Simulation summary

formula; system; functional; remark; net number of unpaired spins (0.4 Å apart)
isolated neutral In–Ta diatomic system; unrestricted formalism, lowest electronic state obtained; scalar-relativistic r2SCAN; spin-contaminated, so the true ground state's may differ; 2